Computed values

## ordered Pt₂Ge₀.₅Si₀.₅ (space group P4/mmm), In substituting for Ge (In_Ge), 1 in 4
PBEsol results
density of states within about 0.4 eV of the Fermi level: 0.289 states/eV per atom

## Hf₄Ti₂Al₃C₃ (space group C2/c)
r2SCAN+SOC results
density of states within about 0.4 eV of the Fermi level: 0.339 states/eV per atom

## ScNb2O6 (space group P21/c)
HSE06 results
density of states within about 0.4 eV of the Fermi level: 0.266 states/eV per atom

## Hf₄GaSnN₂ (space group P6̄m2), Zr substituting for Hf (Zr_Hf) (site 2 of 2), 1 in 16
PBEsol results
remark: doubtful
density of states within about 0.4 eV of the Fermi level: 0.353 states/eV per atom